| compound | theory | remark | energy of the surface-bond-breaking configuration relative to the lowest-energy intact configuration [eV] |
|---|---|---|---|
| Pd_n cluster (n = 6) adsorbed on a 1T-phase HfS2 monolayer | r2SCAN+rVV10 | this method missed its lab check; reactions weren't searched for, so a lower one may exist | -0.02 |
| In_3 on clean C54 TiSi2(001) | r2SCAN+rVV10 | the thin slab distorts; the surface is metastable, as it has a lower form; this method missed its lab check; reactions weren't searched for, so a lower one may exist | -0.20 |
| supported Mg_4 cluster on θ-TaN(0001) terminated by a complete NH layer at the next N positions | DFT (PBEsol) | an idealized termination; the same calculation in r2SCAN+rVV10 missed its lab check; reactions weren't searched for, so a lower one may exist | -1.48 |
| Rh_5 adsorbed on TMS-functionalized α-cristobalite SiO2(101) (2.4 O-TMS and 2.4 OH groups per nm²) | r2SCAN+rVV10 | this method missed its lab check; reactions weren't searched for, so a lower one may exist | -0.83 |